We ran GGA-PBE on Co4Nb4Si7 (I4/mmm) and found that its lattice constant a is 12.58 Å and its unit cell dimension c is 4.993 Å. In experiments on it, a = 12.557, c = 4.981 Å (Co4Zr4Ge7 type).

We ran GGA-PBE on Y4CdAs4S (R3m) and found that its lattice constant a is 4.518 Å, its unit cell dimension c is 55.28 Å, its ρ is 4.077 g cm⁻³, its mean nearest-neighbor separation is 2.717 Å, its minimum first-shell coordination distance d_min of Cd is 2.614 Å and its longest Cd bond length in the first coordination shell is 2.752 Å.